Si<sub>2</sub>TeS<sub>3</sub> (space group C2) by PET-OMAD-S (machine-learned potential) → compression modulus 24 GPa
Ta<sub>4</sub>Co<sub>3</sub> (space group P6/mmm) by DFT (r2SCAN) → volume per atom 14.4 Å3/atom
WRuIr<sub>2</sub> (space group Amm2) by PET-OMat-S (machine-learned potential) → Hill shear modulus 192.5 GPa, Hill-averaged Young's modulus 482.7 GPa, VRH Poisson's ratio 0.254, longitudinal wave speed c<sub>L</sub> in a polycrystal 5.528 km s⁻¹, transverse wave speed c<sub>T</sub> in a polycrystalline solid 3.176 km s⁻¹, Debye temperature from elastic constants 430.1 K
Ta<sub>3</sub>Mn<sub>3</sub>Ir<sub>3</sub>Al<sub>2</sub>Tl (space group Imm2) by SevenNet-0 (machine-learned potential) → enthalpy of formation -0.39 eV atom⁻¹
CdZn3S3Te (space group P3m1), +1.5% uniaxial strain along [1-100], other dimensions held by DFT (r2SCAN) (remark: without LO-TO splitting) → highest phonon wavenumber at q = 0 (without LO–TO splitting) 328 1/cm
IF (space group Cmcm) by HSE06+D3 → D<sub>calc</sub> 3.760 g/cm3, average distance from each atom to its closest neighbor 2.129 Å, lattice parameter a 7.658 Å, b-axis lattice constant 4.446 Å, c 7.570 Å, average nearest-neighbor distance at the 2-coordinate F site 2.129 Å
BaCaZnSb<sub>2</sub> (space group Cmc2<sub>1</sub>) by DFT (PBEsol) → Hill shear modulus 24.07 GPa, Hill-averaged Young's modulus 60.04 GPa, VRH Poisson's ratio 0.247, longitudinal wave speed c<sub>L</sub> in a polycrystal 3.669 km s⁻¹, transverse wave speed c<sub>T</sub> in a polycrystalline solid 2.126 km s⁻¹, Debye temperature from elastic constants 225.3 K
rock-salt CdSe, -1.2% isotropic strain within the (110) plane by PBEsol+SOC → N(E) within ~0.2 eV of E<sub>F</sub> 0.309 states/eV per atom, mean carrier speed at the Fermi energy 3.960 10⁵ m/s
In<sub>3</sub>AlP<sub>2</sub>Sb<sub>2</sub> (space group Cm) by PET-OMAD-S (machine-learned potential) → volume per atom 28.2 Å3/atom
Ba<sub>2</sub>PdCuP<sub>2</sub> (space group Amm2) by hybrid DFT (HSE06) → theoretical band gap E<sub>g</sub> 0.00 eV
CaRhN (space group P4<sub>2</sub>/mmc) by SCAN+rVV10 → enthalpy of formation -0.77 eV atom⁻¹
KMgRhCl6 (space group P312) by PET-OMAD-S (machine-learned potential) → enthalpy of formation -1.39 eV atom⁻¹
La2TaNbO8 (space group Cm) by DFT (PBEsol) → average high-frequency dielectric constant 5.356, long-wavelength index of refraction (isotropic average) 2.314
Li<sub>2</sub>Ga<sub>2</sub>SeS<sub>3</sub> (space group C2) by DFT (r2SCAN) → average high-frequency dielectric constant 4.769, long-wavelength index of refraction (isotropic average) 2.184
Sc<sub>5</sub>AuS<sub>8</sub> (space group F-43m) by DFT (PBEsol) → volume per atom 21.2 Å3/atom
CsRb3AuICl2 (space group Pm) by hybrid DFT (HSE06) (remark: doubtful) → hole eff. mass (directional harmonic avg.) 2.004 mₑ
Co2LiSn (space group Fm-3m) by hybrid DFT (HSE06) → theoretical band gap E<sub>g</sub> 0.00 eV
MnSTe (space group F-43m) by PET-OMat-S (machine-learned potential) → Hill shear modulus 31.12 GPa, Hill-averaged Young's modulus 78.16 GPa, elastic stiffness c11 89.15 GPa, elastic stiffness c12 35.41 GPa, elastic stiffness c44 34.33 GPa, VRH Poisson's ratio 0.256
alpha-VIr (space group Cmmm), [010] axis strained uniaxially by -1.2% by DFT (r2SCAN) → lowest zone-center optical phonon frequency (negative if imaginary) 123.6 1/cm
ZrMoSi (space group Pnma) by DFT (PBEsol) → Debye temperature from elastic constants 498.5 K
CuAuIn (space group Imma) by PET-OMat-S (machine-learned potential) → Hill shear modulus 27.51 GPa, Hill-averaged Young's modulus 74.10 GPa, VRH Poisson's ratio 0.347, longitudinal wave speed c<sub>L</sub> in a polycrystal 3.334 km s⁻¹, transverse wave speed c<sub>T</sub> in a polycrystalline solid 1.615 km s⁻¹, Debye temperature from elastic constants 200.1 K
MgFeF6 (space group R-3) by DFT (PBEsol) → lowest zone-center optical phonon frequency (negative if imaginary) -172.4 1/cm
AgAlO<sub>2</sub> (space group Pna2<sub>1</sub>), -1.2% isotropic strain within the (001) plane by HISS+SOC → theoretical minimum direct energy gap 3.429 eV
PtPd<sub>2</sub>Cu (space group Cmmm) by DFT (PBEsol) → enthalpy of formation -0.10 eV atom⁻¹